With ωB97M-V//ωB97X-D3(BJ), we obtain for gaseous ScCl3(thf) (name: trichloro(tetrahydrofuran)scandium) a contribution of scandium 3d atomic orbitals to the molecular orbital holding the excess electron in the relaxed anion of 61 %, a contribution of scandium 4s atomic orbitals to the molecular orbital holding the excess electron in the relaxed anion of 14 %, an added-electron orbital character not attributable to occupied free-atom shells (geometry-optimized anion) of 22 % and an rms radius of the anion orbital holding the extra electron after geometry relaxation of 1.6 Å.